Cmcm HfTe5(010) with a P6_3/mmc Ti(0001) overlayer by r2SCAN+rVV10 => separation work 2.60 J/m^2, minimum interfacial distance 2.59 Å, contact potential difference 0.06 eV